DFT results

Crystal, Space group, Functional, Remark, Result
Ba₂Mn₃O₁₈Se₆, P2₁/c, r2SCAN+U, -, C46 1.0 GPa
Sr6SnGe2, Immm, r²SCAN, -, mean Bader charge on strontium atoms 1.19 e; mean Bader charge on tin atoms -2.31 e; mean Bader charge on germanium atoms -2.03 e
spinel cadmium chromite, -, HSE, -, calculated minimum vertical gap between the valence and conduction bands 4.04 eV
Mg6AuIn, P4/mmm, r²SCAN, -, ωp 7.06 eV; RMS Fermi velocity 10.7 ×10⁵ m/s; resistivity–mean free path product (ρλ) 11.2 ×10⁻¹⁶ Ω m²; min. plasma freq. 7.05 eV; max. plasma freq. 7.07 eV; product of bulk resistivity and mean free path (ρ0λ) along the optimal axis 11.1 ×10⁻¹⁶ Ω m²
SbSiTe₂Y₄, P2/m, r2SCAN+rVV10, -, bulk elastic modulus 66 GPa
GaSe₄Y₆, Cmcm, r2SCAN+rVV10, -, net magnetization 0.054 T; spin polarization at the Fermi level -1 %
AsCoNi, Amm2, HSE, -, calculated band gap Eg 0.00 eV
C₂₃H₂₄Cl₂CoN₅O₂P, P1, r2SCAN+rVV10, -, volume 10.1 A^3/atom
CdCu₂Pr₂, C2/m, r²SCAN, "metallic, and in good metals electrons carry most of the heat", Pugh's ratio B/G 3.24; longitudinal speed of sound 3.31 km/s; transverse wave speed cT 1.55 km/s; average sound velocity 1.74 km/s; θD 181 K; minimum lattice thermal conductivity κ_min 0.44 W/m·K
IrTi₂V₂, I4/mmm, r²SCAN, -, resistivity–mean free path product along the worst axis 33.5 ×10⁻¹⁶ Ω m²
HfNiAl3, Pnma, r²SCAN, -, Fermi-level DOS including spin-orbit effects 0.36 per eV per atom; cohesive energy per atom with spin-orbit coupling (SOC) 4.80 eV/atom
Cl₅MnPb, C2/c, HSE, -, calculated band gap Eg 2.04 eV